* α-cristobalite SiO2(101) surface with 4.9 single silanol groups per nm², band of the torsion of OH bonded to Si (mixed with the skeletal bend at C bonded to three C and Ru; one mode per cell) at the reacting site after the step O-H* + Ru(EtCp)(dmpd) → O-Ru(dmpd)* + EtCpH (dmpd = 2,4-dimethylpentadienyl), computational cell 1.6 nm² in area: DFT-PBEsol (remark: not checked against measurements; the product may have lower forms; less sure, as it couples to atoms that were held; rough, from few k-points) per-cell infrared absorption intensity summed over x and y in the surface plane 33 km/mol